crystal	system	method	remark	result
a-In–Ga–Zn–O with cation ratio In:Ga:Zn = 2:3:1	Ga atom (bonded to 4 O; 3.40 Å from the defect) (the higher in coupling of 2 such) at an O vacancy holding one H (charge -1; as H on metal; the missing O was bonded to 2 In, 1 Ga and 1 Zn; nearest metals In at 2.1 Å, Zn at 2.1 Å, Ga at 2.3 Å, In at 2.9 Å and Ga at 3.4 Å)	LAK on r2SCAN geometries	such values missed their lab check; a learned potential made the glass; it may ionize in a larger cell; metals trap two of the electrons, and in HSE06 such forms are almost never as stable as charge +1	gallium-71 quadrupolar coupling C_Q 11.4 MHz
a-In–Ga–Zn–O with cation ratio In:Ga:Zn = 1:4:1	Ga atom (bonded to 4 O; 3.89 Å from the defect) at an O vacancy holding one H (charge +1; as H on metal; the missing O was bonded to 2 Ga; nearest metals Ga at 1.8 Å, Ga at 2.4 Å, Zn at 2.7 Å, Ga at 2.9 Å and Zn at 3.0 Å)	LAK on r2SCAN geometries	such values missed their lab check; a learned potential made the glass	gallium-71 quadrupolar coupling C_Q 9.5 MHz
amorphous In-Ga-Zn oxide (In:Ga:Zn = 1:2:1)	Ga atom (bonded to 4 O; 3.22 Å from the defect) at an O vacancy holding one H (charge -1; as H on metal; the missing O was bonded to 1 In and 2 Ga; nearest metals Ga at 1.9 Å, Ga at 1.9 Å, Zn at 3.0 Å, Ga at 3.1 Å and Ga at 3.2 Å)	LAK on r2SCAN geometries	such values missed their lab check; a learned potential made the glass; it may ionize in a larger cell; metals trap two of the electrons, and in HSE06 such forms are almost never as stable as charge +1; includes a lasting rearrangement of the glass	gallium-71 quadrupolar coupling C_Q 16.2 MHz
a-GaZnO (Ga:Zn = 1:2)	Ga atom (bonded to 4 O; 3.43 Å from the defect) at an O vacancy (charge +2; the missing O was bonded to 1 Ga and 2 Zn; nearest metals Zn at 2.3 Å, Zn at 2.6 Å, Ga at 2.9 Å, Zn at 3.1 Å and Zn at 3.1 Å)	DFT (r2SCAN)	such values missed their lab check; a learned potential made the glass; the sign means little, as η is near 1	gallium-71 quadrupolar coupling C_Q -20.5 MHz; electric-field-gradient (EFG) asymmetry η 0.98
a-InGaO (In:Ga = 1:2)	Ga atom (bonded to 4 O; to 5 O without the defect; 3.92 Å from the defect) at an O vacancy (charge 0; the missing O was bonded to 2 In and 1 Ga; nearest metals Ga at 1.4 Å, In at 2.1 Å, In at 2.5 Å, Ga at 2.9 Å and Ga at 3.3 Å)	HSE06 on r2SCAN geometries	such values missed their lab check; a learned potential made the glass; the sign means little, as η is near 1	gallium-71 quadrupolar coupling C_Q -23.8 MHz
a-GaZnO (Ga:Zn = 1:1)	Ga atom (bonded to 4 O; 3.70 Å from the defect) at an O vacancy with one H 2.4 Å away (charge -1; as H on metal; the missing O was bonded to 1 Ga and 2 Zn; the metals nearest to the vacant site are Ga at 1.4 Å, Zn at 1.6 Å, Zn at 1.7 Å, Ga at 3.3 Å and Ga at 3.4 Å)	LAK on r2SCAN geometries	such values missed their lab check; a learned potential made the glass; metals trap two of the electrons	gallium-71 quadrupolar coupling C_Q -11.0 MHz
a-InGaO (In:Ga = 1:1)	Ga atom (bonded to 5 O at 1.81 to 2.11 Å), undefected host, quenched structure no. 7	DFT (r2SCAN)	such values missed their lab check; a learned potential made the glass	gallium-71 quadrupolar coupling C_Q -31.8 MHz; electric-field-gradient (EFG) asymmetry η 0.60
a-In–Ga–Zn–O with cation ratio In:Ga:Zn = 1:3:2	Ga atom (bonded to 4 O at 1.85 to 1.87 Å), undefected host, quenched structure no. 8	DFT (r2SCAN)	such values missed their lab check; a learned potential made the glass	gallium-71 quadrupolar coupling C_Q -10.7 MHz; electric-field-gradient (EFG) asymmetry η 0.65
a-In–Ga–Zn–O with cation ratio In:Ga:Zn = 3:2:1	Ga atom (neighbours O at 1.83, 1.83, 1.86 and 1.92 Å; nearest metal Zn at 2.90 Å; 2.47 Å from the defect) at interstitial H (charge +1; as a hydroxyl; nearest metals Ga at 2.5 Å, In at 2.6 Å, Ga at 2.6 Å, In at 2.7 Å and In at 2.8 Å)	DFT (r2SCAN)	such values missed their lab check; a learned potential made the glass	gallium-71 quadrupolar coupling C_Q 20.2 MHz; electric-field-gradient (EFG) asymmetry η 0.50
a-GaZnO (Ga:Zn = 2:1)	Ga atom (bonded to 5 O at 1.86 to 2.04 Å), undefected host, quenched structure no. 7	HSE06 on r2SCAN geometries	such values missed their lab check; a learned potential made the glass	gallium-71 quadrupolar coupling C_Q -20.0 MHz
a-InGaO (In:Ga = 2:1)	Ga atom (bonded to 5 O; 2.49 Å from the defect) at interstitial H (charge +1; as a hydroxyl; nearest metals Ga at 2.5 Å, In at 2.7 Å, In at 2.8 Å, Ga at 3.1 Å and In at 3.1 Å)	DFT (r2SCAN)	such values missed their lab check; a learned potential made the glass; includes a lasting rearrangement of the glass; the sign means little, as η is near 1	gallium-71 quadrupolar coupling C_Q 14.1 MHz; electric-field-gradient (EFG) asymmetry η 0.99
a-GaZnO (Ga:Zn = 5:1)	Ga atom (bonded to 4 O; 3.58 Å from the defect) at an O vacancy holding one H (charge -1; as H on metal; the missing O was bonded to 3 Ga and 1 Zn; nearest metals Ga at 1.6 Å, Ga at 1.7 Å, Ga at 2.3 Å, Zn at 2.6 Å and Ga at 3.4 Å)	LAK on r2SCAN geometries	such values missed their lab check; a learned potential made the glass; metals trap two of the electrons	gallium-71 quadrupolar coupling C_Q 20.7 MHz
a-GaZnO (Ga:Zn = 1:5)	Ga atom (bonded to 4 O; 3.80 Å from the defect) at an O vacancy (charge 0; the missing O was bonded to 1 Ga and 3 Zn; nearest metals Ga at 1.6 Å, Zn at 1.7 Å, Zn at 2.6 Å, Zn at 2.8 Å and Ga at 3.2 Å)	DFT (r2SCAN)	such values missed their lab check; a learned potential made the glass	gallium-71 quadrupolar coupling C_Q -8.6 MHz; electric-field-gradient (EFG) asymmetry η 0.70
amorphous In-Ga oxide (In:Ga = 1:5)	Ga atom (with a share of the trapped electrons; neighbours O at 1.86, 1.91 and 1.96 Å; nearest metal Ga at 2.42 Å; 1.7 Å from the defect) at an O vacancy (charge 0; the missing O was bonded to 3 Ga; nearest metals Ga at 1.7 Å, Ga at 2.2 Å, Ga at 2.2 Å, Ga at 3.4 Å and Ga at 3.5 Å)	DFT (r2SCAN)	such values missed their lab check; a learned potential made the glass; includes a lasting rearrangement of the glass; the sign means little, as η is near 1	gallium-71 quadrupolar coupling C_Q -17.9 MHz; electric-field-gradient (EFG) asymmetry η 0.99
Ga2O3 with an amorphous structure	Ga atom (bonded to 5 O; 2.10 Å from the defect) at an O vacancy (charge +2; the missing O was bonded to 4 Ga; nearest metals Ga at 2.1 Å, Ga at 2.1 Å, Ga at 2.3 Å, Ga at 2.4 Å and Ga at 3.1 Å)	DFT (r2SCAN)	such values missed their lab check; a learned potential made the glass	gallium-71 quadrupolar coupling C_Q 18.7 MHz; electric-field-gradient (EFG) asymmetry η 0.31
a-In–Ga–Zn–O with cation ratio In:Ga:Zn = 1:1:4	Ga atom (bonded to 5 O at 1.88 to 2.10 Å), undefected host, quenched structure no. 6	HSE06 on r2SCAN geometries	such values missed their lab check; a learned potential made the glass	gallium-71 quadrupolar coupling C_Q -7.6 MHz